DFT results

We ran ωB97M-V//ωB97X-D3(BJ) on the homogeneous gas-phase protolytic reaction between MoO(OH)Cl3 and H2O producing MoO(OH)2Cl2 and HCl and found that its Eckart transmission coefficient for the highest-energy transition state at 100 °C is 1.3, its Eckart transmission coefficient for the highest-energy transition state at 200 °C is 1.2, its Eckart transmission coefficient for the highest-energy transition state at 300 °C is 1.1 and its Eckart transmission coefficient for the highest-energy transition state at 400 °C is 1.1.